rutile TiO2 (P42/mnm, #136), F_O–Al_Ti center, charge -1, spin 1/2, about C1 symmetry, nucleus: Ti with 6 O at 1.92 to 2.00 Å, 3.57 Å from the atom with the most spin, mean of 2 alike
functional: PBEsol on HSE06 geometries
remark: not checked against measurements
⁴⁷Ti QCC: -11.2 MHz

amorphous In-Ga-Zn-O (In:Ga:Zn = 3:2:1), Zn atom (bonded to 5 O; 3.68 Å from the defect) at an O vacancy (charge +2; the missing O was bonded to 2 In, 1 Ga and 1 Zn; nearest metals In at 2.4 Å, In at 2.5 Å, Ga at 2.6 Å, Zn at 2.9 Å and Zn at 3.0 Å)
functional: LAK on r2SCAN geometries
remark: such values missed their lab check; a learned potential made the glass
⁶⁷Zn quadrupole coupling constant (C_Q): 8.4 MHz

β-phase Si3N4 (0001) surface with areal densities of 6.0 NH2/nm² and 6.0 NH/nm², gain peak (mostly the symmetric C-H stretch of CH3 bonded to O) in the infrared difference spectrum (after less before, reacting groups only, field normal to the surface, 20 cm-1 line width) of the step N-H* + SiPh(OMe)3 → N-SiPh(OMe)2* + MeOH, 1.5 nm² per periodic cell
functional: r2SCAN+rVV10
remark: not checked against measurements; the product may have lower forms
height-matched single-line IR intensity gained per simulation cell: 33 km/mol

HfB2 (P6/mmm, #191), Li diffusion by exchange with a vacancy, substitutional on the Hf site, paired with V_Hf
functional: PBEsol on r2SCAN geometries
remark: not checked against measurements; activation energies built on it missed their lab check
migration energy in the (001) plane: 5.03 eV
upper bound on the migration barrier for three-dimensional diffusion: 8.98 eV
highest saddle-point energy for solute jumps, relative to the most stable solute–vacancy pair: 1.47 eV

reaction AlH(MeCp)* → Al(MeCp)* + H* on Al-terminated D023-ZrAl3(110)
functional: harmonic transition-state theory on r2SCAN+rVV10//rev-vdW-DF2
remark: the same calculation in rev-vdW-DF2 missed its lab check on barriers
log10(kf/s⁻¹) at 200 °C: 11.2
log10(kf/s⁻¹) at 300 °C: 11.5
log10(kf/s⁻¹) at 400 °C: 11.8
log10 kb (s⁻¹ per site, unit coverages) at 300 °C: 11.3

wurtzite-type Al0.67Sc0.33N(0001) capacitor with Ti-terminated TiN(111) electrodes at zero bias, 8 cation planes thick, zigzag ordering of the rarer cation, rock-salt TiN electrode strained to the film, abrupt single-domain, Ta substituted for all metal of the first electrode plane at the top interface, P oriented toward the top interface
functional: PBEsol on r2SCAN+rVV10 geometries
remark: not checked against measurements; the electrode is strained by up to 5.6%
out-of-plane electric field Ez inside the film (negative if antiparallel to P): 4.7 MV/cm

Sr-doped polar orthorhombic (Pca2_1) Hf0.5Zr0.5O2 with Sr on 3.12% of cation sites, compensating vacancies on 1.56% and uncompensated vacancies on 1.56% of the O sites, zero stress, single Zr16Hf15SrO62 SQS, homogeneous polarization switching via the tetragonal phase
functional: HSE06 on r2SCAN+rVV10 geometries
calculated energy gap (at the transition state): 2.25 eV

hexagonal La2O3, Va_O–Si_La center, charge +2, spin 1/2, on the O site with 6 La at a mean 2.73 Å, about Cs symmetry, nucleus: La with 7 O at 2.35 to 2.85 Å, 3.81 Å from the atom with the most spin, mean of 2 alike
functional: r2SCAN on HSE06 geometries
local spin population from Voronoi analysis: 0.001 electrons

uncovered (111) face of platinum, Mo atom (in Cl3MoO; bonded to O and 3 Cl, and to Pt of the surface) of the adsorbed product of the step MoOCl4 → MoOCl3* + Cl*, adsorption density 0.94 nm⁻²
functional: r2SCAN on r2SCAN+rVV10 geometries
remark: the program warned about the relaxation's electronic state; the product may have lower forms
ground-state Bader charge of Mo: 2.01 e
Bader charge of Mo with the core hole (hole charge included): 1.59 e
Mo local magnetic moment (spin part, ground state): 0.73 Bohr magnetons
m_spin at the Mo site (core hole present): 0.00 Bohr magnetons
ΔN_Bader of the adsorbate (core-hole state minus ground state, overestimates charge transfer): 1.11

gaseous HfBr(NMe2)3, name: bromotris(dimethylamido)hafnium
functional: G0W0@ωB97X-D3(BJ)//ωB97X-D3(BJ)
remark: not checked against measurements
ionization energy of occupied level 7, counted from the highest, degenerate levels grouped: 13.9 eV
ionization energy of occupied level 8, counted from the highest, degenerate levels grouped: 15.1 eV
ionization energy of occupied level 9, counted from the highest, degenerate levels grouped: 15.6 eV
ionization energy of occupied level 10, counted from the highest, degenerate levels grouped: 16.1 eV
ionization energy of occupied level 11, counted from the highest, degenerate levels grouped: 19.9 eV
ionization energy of occupied level 12, counted from the highest, degenerate levels grouped: 22.5 eV

Ir in place of one Rh atom 4.0 Å below the Rh(110) surface
functional: BEEF-vdW on rescaled rev-vdW-DF2 geometries
remark: the same calculation in rev-vdW-DF2 missed its lab check on pure metals
substitution energy of Ir for Rh relative to bulk Ir and bulk Rh: -0.04 eV
segregation energy relative to the equivalent site 5.2 Å below the surface (negative if this site is favored): 0.00 eV

ScF3(100) at its sixfold site, reaction ScBr3* → Sc vacancy + ScBr3(g) at a top Sc atom (originally bonded to 6 F), 1.62 nm² cell
functional: rev-vdW-DF2//r2SCAN+rVV10
remark: not checked against measurements; a state may be metastable; includes a rearrangement of the surface; the vacancy's form may be peculiar to r2SCAN+rVV10
E_des of the etch product: 3.72 eV

RuSi (Pm-3m, #221), Na impurity, element-rich limits at μi = μi(pure element) or where a vacancy formation energy reaches zero, other compounds neglected
functional: optB86b-vdW on r2SCAN geometries
remark: the same calculation in r2SCAN missed its lab check; may not be converged with the cell's size; this route is in doubt
Q (V_Si mechanism, equilibrium, Ru-rich, from the most stable site): 2.50 eV
activation energy for Si-vacancy-mediated diffusion at equilibrium under Si-rich conditions, referenced to the most stable site: 3.10 eV

fluorinated (111) surface of cubic bixbyite In2O3, 10.1 F atoms/nm², etch step HF(g) → F (on 1 In) + H (on 1 O) (HF splitting its H-F bond, starting over In and O), 1.78 nm² slab cell
functional: r2SCAN+rVV10
remark: the surface has many forms, and lower ones may exist
fluorine-hydrogen distance in the transition-state geometry, for the bond that breaks: 1.08 angstrom
lower limit of the imaginary vibrational frequency at the transition state: 198 cm⁻¹

gas-phase dissociative electron attachment e⁻ + FeCpMe(CO)2 → FeMe(CO)2⁻ + Cp
functional: r2SCAN-D4//ωB97X-D3(BJ)
remark: not checked against measurements; the double hybrid and the other functionals disagree
thermodynamic threshold energy at 0 K: 1.95 eV

Ir (Fm-3m, #225), freestanding [110]-oriented nanowire, 2.15 nm in diameter,, periodic cell of 69 atoms, current parallel to the wire, at 300 K
functional: RPBE on rescaled r2SCAN geometries
remark: not checked against measurements
ballistic conductance: 70.3 G₀
ballistic conductance per unit area: 1.48 ×10¹⁵ S/m²
ratio of ballistic conductance per cross-sectional area to that of the bulk: 0.741
conductivity ratio σ/σ_bulk assuming equal, constant relaxation times: 0.465

4H-SiC (P63mc, #186), Cl_i, polytype 4H, defect charge +1, excl. free-carrier scattering, directional avg.
functional: HSE06 (partly with r2SCAN force constants) + T-matrix and Boltzmann transport
remark: the same calculation in r2SCAN missed its lab check on dopants that give free carriers; the defect's scattering is probably a little low
critical defect concentration for a 10% drop in κL at 300 K: 3.9e+18 cm^-3
critical defect concentration for a 50% drop in κL at 300 K: 8.1e+19 cm^-3

Ta5N6 (P63/mcm, #193), Ru_Ta, lowest-energy inequivalent site
functional: PBEsol on r2SCAN geometries
remark: not checked against measurements
dissolution energy of Ru with elemental bulk Ru and Ta as reference states: 3.00 eV

amorphous indium-gallium oxide (1:2 In:Ga), In atom (bonded to 5 O and 1 H; to 6 O without the defect; 2.01 Å from the defect) at an O vacancy holding one H (charge +1; as H on metal; the missing O was bonded to 1 In and 2 Ga; nearest metals Ga at 1.9 Å, In at 2.3 Å, Ga at 2.5 Å, Ga at 2.8 Å and Ga at 3.5 Å)
functional: r²SCAN
remark: such values missed their lab check, which had only other elements; a learned potential made the glass
C_Q(¹¹⁵In): -180 MHz
EFG asymmetry parameter η: 0.45

missing O atom with S added, near the boundary of amorphous HfO2 on amorphous In2O3, d_int = 5.4 Å (in a-HfO2, from interface #1)
functional: TASK
remark: one site in one model; a metastable level in HSE06; the defect moves or rebonds away from this site; includes a wider rearrangement of the stack; an unsure charge correction; its depth differs with its charge; the same calculation in HSE06 missed its lab check
(+4/+3) charge transition level above the VBM of amorphous In2O3: 1.67 eV

monolayer HfSe2 on a polar monolayer of α-In2Se3-type Al2Se3, 1×1 on 1×1 cells, the polar layer strained to fit, the polar layer's dipole towards HfSe2, which lies on its fourfold side
functional: rev-vdW-DF2
remark: not checked against measurements; rough, as the gap is nearly or fully closed
electrostatic potential offset of the upper vacuum from the lower vacuum: 1.366 V

Re (P63/mmc, #194), Be_Re
functional: r²SCAN
remark: not checked against measurements
dissolution energy of Be, referenced to bulk Be: 0.66 eV

uncovered (110) face of molybdenum, band of the rock of CH3 bonded to three Mo (the higher in wavenumber of 2 such; one mode per cell) at the reacting site after the step AlMe2(OiPr) → AlMe(OiPr)* + Me*, 1.1 nm² per periodic cell
functional: r2SCAN+rVV10
remark: not checked against measurements; the product may have lower forms
integrated IR absorption intensity per cell, polarised along the surface normal: 0.0 km/mol

m-HfO2, Nb_Hf–Lu_Hf center, charge +1, spin 1/2, about C1 symmetry, nucleus: O with 3 Hf at 2.06 to 2.16 Å, 2.65 Å from the atom with the most spin
functional: DD-PBE0 on HSE06 geometries
¹⁷O A_iso: -11.8 MHz
anisotropic ¹⁷O hyperfine coupling constant b (A∥ = a + 2b): -13.2 MHz
local spin population from Voronoi analysis: 0.077 electrons

Si(100)-(2×1), with one OH and one H on each dimer, and every OH on the same side of the row, surface Si atom (bonded to O and 2 Si, and to Br of the adsorbate; 1.5 Å below the adsorbate-free surface's top heavy atom) beside reacted Br2 (split into 2 × Br (on Si)), coverage 0.85 per nm²
functional: r2SCAN ΔSCF on r2SCAN+rVV10 geometries
remark: its lab check passed, but had no case like this; the surface is metastable, as it has a lower form; other products may be lower
Si 2p3/2 BE (vs. E_vac of the adsorbate-free surface, one-point calibration to experiment): 105.31 eV
Si 2p3/2 CLS relative to the substrate component: 1.74 eV
initial-state contribution to the Si 2p3/2 core-level shift relative to the substrate peak: 1.17 eV
core-hole screening contribution to the Si 2p3/2 BE shift relative to the substrate signal: 0.57 eV

ZB AlN containing 8.33% gallium and 8.33% lanthanum (cation basis), 0 GPa, Al40Ga4La4N48 quasirandom supercell, single configuration
functional: r2SCAN+rVV10
effective CN of N: 3.7
mean bond distance of N to its bonded neighbours: 1.912 angstrom

amorphous indium-zinc oxide (1:3 In:Zn), O atom (of a hydroxyl; neighbours Zn at 1.97 Å (which has 4 O), Zn at 2.07 Å (4 O), In at 2.27 Å (5 O); H at 0.969 Å; 0.97 Å from the defect) at interstitial H (charge +1; as a hydroxyl; nearest metals Zn at 2.4 Å, Zn at 2.5 Å, Zn at 2.7 Å, In at 2.8 Å and Zn at 3.0 Å)
functional: r²SCAN
remark: not checked against measurements; a learned potential made the glass; without the cell's charged background, about 0.2 eV higher per unit of positive charge; with the core hole its sign may differ
O 1s BE shift (initial state only) vs. mean O BE of the defect-free film: 1.66 eV
initial-state chemical shift of the O 1s XPS binding energy from the same atom's defect-free value: 1.91 eV

wurtzite Al0.67Sc0.33N with Y on 16.7% of the cation sites, (0001) film at -1% biaxial strain, one quasi-random Al24Sc16Y8N48 cell, uniform polarization reversal through the layered hexagonal structure
functional: PBEsol
spontaneous polarisation along c, taken as half the switched charge: 94.1 μC cm⁻²

Mg 3-atom cluster supported on TiN(111) with a complete F layer occupying the next layer of N sites, before reaction with the surface
functional: r2SCAN+rVV10
remark: this method missed its lab check; an idealized termination
total energy difference, heaped or upright configuration minus flat-lying configuration: -0.16 eV

amorphous indium-zinc oxide (2:1 In:Zn), O atom (bonded to 4 In at 2.12 to 2.25 Å), quenched, defect-free, sample ID 8
functional: HSE06 on r2SCAN geometries
remark: such values missed their lab check; a learned potential made the glass
C_Q (e²qQ/h) of ¹⁷O: -2.93 MHz

amorphous gallium-zinc oxide (1:5 Ga:Zn), O atom (neighbours Ga at 1.84 Å (which has 4 O), Zn at 1.87 Å (3 O), Zn at 1.94 Å (4 O); 2.41 Å from the defect) at an O vacancy (charge +2; the missing O was bonded to 1 Ga and 3 Zn; nearest metals Zn at 2.1 Å, Zn at 2.2 Å, Zn at 2.3 Å, Ga at 2.4 Å and Zn at 3.5 Å)
functional: LAK with a full core hole on r2SCAN geometries
remark: such values missed their lab check; a learned potential made the glass; includes a lasting rearrangement of the glass
oxygen K-edge absorption threshold shift ΔE relative to the same atom in the absence of the defect: -0.24 eV
O K-edge XAS centroid shift vs. the same atom in the defect-free structure: -0.01 eV

amorphous In-Ga-Zn-O (In:Ga:Zn = 10:1:1), In atom (bonded to 6 O; 3.29 Å from the defect) at an O vacancy (charge +2; the missing O was bonded to 3 In; nearest metals In at 1.8 Å, In at 2.4 Å, In at 2.5 Å, In at 3.2 Å and In at 3.3 Å)
functional: r²SCAN
remark: such values missed their lab check, which had only other elements; a learned potential made the glass; the sign means little, as η is near 1
C_Q(¹¹⁵In): 91 MHz
EFG asymmetry parameter η: 0.97